Calculated properties

| compound | symmetry | method | n(0) | ion-clamped dielectric constant | optical constant n at 589 nm | birefringence Δn at long wavelengths | optical birefringence at 589 nm | Vd |
|---|---|---|---|---|---|---|---|---|
| RbK2GdNb2O8 | P-3m1 | r2SCAN shifted to the HSE06 gap | 1.78 | 3.18 | 1.81 | 0.067 | 0.071 | 39 |